Simulation summary

At the DFT (r2SCAN) level, interstitial H in non-crystalline In-Zn oxide of metal ratio In:Zn = 1:2 (charge -1, hydroxyl O bonded to Zn at 2.06 and 2.23 Å and In at 2.27 Å, next O at 1.69 Å from H) (remark: a learned potential made the glass; this method's wavenumbers just missed their lab check) shows a harmonic O-H stretching frequency of 3037 1/cm, a d_O-H of 0.998 Å and a QB(H) of 0.61 e.